Calculated properties

Within DFT (LDA), Nowotny–Juza lithium zinc arsenide (-3% isotropic strain within the (001) plane) is found to have an elastic strain energy of 13.05 meV per atom and a mean in-plane stress σ_∥ (positive = tensile) of -4.386 GPa.
δ-AuSn (+0.8% isotropic strain within the (11-20) plane) was studied in PET-MAD-S 1.6 (machine-learned potential), where its elastic strain energy equals 1.064 meV per atom and its mean in-plane stress σ_∥ (positive = tensile) equals 0.833 GPa.
fluorite-type strontium fluoride (-3.6% (001) biaxial strain, out-of-plane dimension fixed) was studied in PET-OMat-S (machine-learned potential), where its elastic strain energy equals 22.56 meV per atom and its mean in-plane stress σ_∥ (positive = tensile) equals -6.530 GPa.
ThCr2Si2-type BaCu2S2 (+1% isotropic strain within the (001) plane) was studied in PET-OMat-S+D3(BJ) (machine-learned potential), where its elastic strain energy equals 1.623 meV per atom and its mean in-plane stress σ_∥ (positive = tensile) equals 1.364 GPa.
lonsdaleite silicon (-1.5% isotropic strain within the (10-10) plane) was studied in GFN1-xTB (tight binding), where its elastic strain energy equals 5.496 meV per atom and its mean in-plane stress σ_∥ (positive = tensile) equals -2.716 GPa.
cubic zinc(II) oxide (ZnO) (space group F-43m) (+1.5% isotropic strain within the (001) plane) was studied in optB88-vdW, where its elastic strain energy equals 1.171 meV per atom and its mean in-plane stress σ_∥ (positive = tensile) equals 1.210 GPa.
cubic titanium (Ti) (space group Fm-3m) (-0.8% isotropic strain within the (111) plane) was studied in MEAM (force field), where its elastic strain energy equals 1.539 meV per atom and its mean in-plane stress σ_∥ (positive = tensile) equals -1.774 GPa.
cubic BAs (space group F-43m) (+2.4% uniaxial strain along [001], other dimensions held) was studied in MACE-MPA-0 (machine-learned potential), where its elastic strain energy equals 6.053 meV per atom and its uniaxial stress σ (positive in tension) equals 5.811 GPa.